When a C atom (bonded to 2 C and N; one of 2 alike) of intact adsorbed benzotriazole on clean (001) face of TiSi2 in the C54 structure (surface concentration Γ = 0.64 nm⁻²) is calculated with r2SCAN ΔSCF on r2SCAN+rVV10 geometries (remark: not checked against measurements; the thin slab distorts; the surface is metastable, as it has a lower form), the core-level C 1s binding-energy shift (relative to C bonded to N and 2 C in gaseous benzotriazole, a mean over 2 such atoms, after adding the adsorbate-free surface's work function) is -1.99 eV, the initial-state part of the C 1s shift (relative to C bonded to N and 2 C in gaseous benzotriazole, a mean over 2 such atoms, after adding the adsorbate-free surface's work function) is 0.37 eV and the final-state (screening) part of the C 1s shift (relative to C bonded to N and 2 C in gaseous benzotriazole, a mean over 2 such atoms, after adding the adsorbate-free surface's work function) is -2.36 eV. We ran r2SCAN+rVV10 on the reaction Si-O + H2S → Si-SH + H-O of one molecule with one Si-O bond in amorphous SiO2 with one OH group to six Si (modelled as Si36O75H6) (at one 1.63 Å bond picked for a low transition state, with the attacked Si bonded to 4 O, and the leaving O to 2 Si at an angle of 136° to the bond, at the transition state) (remark: the glass is a bond-switching model) and found that its partial charge of the attacked silicon from Bader analysis is 3.17 e, its Bader charge on the leaving O atom is -1.53 e, its atoms-in-molecules (AIM) net charge of the molecule's sulfur is -0.42 e and its Bader charge of the transferred hydrogen is 0.42 e. We ran rev-vdW-DF2//r2SCAN+rVV10 on the etch step (*N)2(*NH)Si(OH) + H2O(g) → (*N)(*NH)Si(OH)2 + *NH (H2O breaking the Si-N back bond (to *N)) on amorphous Si3N4 slab bearing 4.3 NH2 and 4.3 NH per square nanometer of surface (Si site with initial bond lengths Si-O 1.64 Å and Si-N 1.71, 1.79, 1.86 Å, breaking the 1.86 Å bond, 1.16 nm² cell) (remark: r2SCAN+rVV10 missed its lab check on barriers; a higher saddle may lie on the way; its edge-sharing tetrahedra may be unusually reactive; one patch of a glass that a learned potential made; one site of one small amorphous model; the surface is metastable, as it has a lower form) and found that its forward barrier from the adsorbed state is 1.54 eV, its energy of the transition state with respect to the infinitely separated reactants is 0.80 eV and its reverse activation barrier is 2.44 eV. We ran r2SCAN meta-GGA on interstitial Si in InAl3P4 (space group P-43m) (an ordered alloy) (remark: the guest may have taken a host atom's site) and found that its nearest-neighbour distance d_NN of Si (neighbour: P), charge +4 is 2.26 Å and its nearest-neighbour distance d_NN of Si (neighbour: P), charge 0 is 2.27 Å.